Simulation summary

With PBE0-D3(BJ)//ωB97X-D3(BJ), we obtain for the gas-phase dissociative electron attachment e⁻ + Si(nPr)Cl3 → Si(nPr)Cl2⁻ + Cl (remark: not checked against measurements) a thermochemical threshold energy at 0 K of 2.62 eV.
With GGA-PBEsol, we obtain for a V$_\text{Si}$ center in titanium silicide (TiSi) (Pnma, #62) (remark: the same calculation in r2SCAN missed its lab check on diffusion in compounds) an effective formation energy (stoichiometric crystal at 300 °C) of 2.38 eV.
With r²SCAN on r²SCAN+rVV10 geometries, we obtain for a Hf atom (bonded to 4 N, and to 2 Ru of the surface) of intact adsorbed Hf(NMe2)4 on H-covered Ru(0001) (θ = 1 ML, fcc sites) (coverage 0.99 × 10¹⁴ cm⁻²) (remark: partly dissociated, with a bond stretched by over 18%; a bond of the surface opens) a Bader charge of Hf (ground state) of 2.27 e, a Bader charge of Hf (with the core hole, counting its charge) of 2.08 e and an adsorbate's gain of Bader electrons with the core hole (which overstates the charge transfer) of 0.89.
Calculations on Li_i at the (10$\bar{1}$0) IDB* in zinc oxide (ZnO) (P6$_{3}$mc, #186) (charge state +1) with HSE06 on r²SCAN geometries (remark: not checked against measurements) yield a segregation energy (on the lowest site in the fault, negative if bound) of -0.232 eV.
Calculations on the gas-phase dissociation SiMe(OH) → SiMe + OH with PBE0-D3(BJ)//ωB97X-D3(BJ) (remark: not checked against measurements) yield a bond dissociation energy at 0 K of 5.06 eV.
Calculations on an O atom (in C6H19BHfN3O2; bonded to H and B; accepting an H bond from O) of the adsorbed product of the step B-O-H* + Hf(NMe2)4 → B-O-Hf(NMe2)3* + HNMe2 (earlier: BCl3 binds at O-H and loses Cl as HCl, then H2O replaces the grafted group's Cl with OH, releasing HCl (twice)) on α-cristobalite SiO$_{2}$(101) with 4.9 Q³ silanols/nm² (coverage 0.61 × 10¹⁴ cm⁻²) with PBEsol ΔSCF on r²SCAN+rVV10 geometries (remark: not checked against measurements; the product may have lower forms) yield a core-level O 1s binding-energy shift (relative to O bonded to 2 H in gaseous H2O) of -1.08 eV.
Calculations on a surface Mo atom (bonded to 10 Mo, and to Al of the adsorbate; level with the adsorbate-free surface's top heavy atom) beside reacted AlMe2Cl (split into C2H6Al (on Mo) and Cl (on Mo)) on bare (110)-oriented molybdenum surface (coverage 0.89 × 10¹⁴ cm⁻²) with r²SCAN+rVV10 (remark: other products may be lower) yield a shortest bond length Mo-Mo of 2.65 Å, a longest bond length Mo-Mo of 3.21 Å and a bond length Mo-Al (to the adsorbate) of 2.68 Å.
Calculations on the reaction Mg (adatom) + Al (top layer) → Mg (top layer) + Al (adatom) (an adatom's exchange into the top layer) on clean AlN(10$\bar{1}$0) surface (1.23 nm² supercell) with r²SCAN+rVV10 yield a zero-point correction to the activation barrier (from an intermediate) of -0.05 eV and a zero-point correction to the reaction energy of 0.01 eV.